DFT results

Task: estimate the PET-OMat-S (machine-learned potential) result for SrLi2Si2 (I4/mmm).
Answer: frequency of the lowest Γ-point optical mode (negative values denote imaginary frequencies) 126.3 cm-1